Simulation summary

KTiOSe (space group Pmm2, orthorhombic), (100) biaxial strain, ε = +0.75% / PBEsol / theoretical VBM–CBM gap 0.0 eV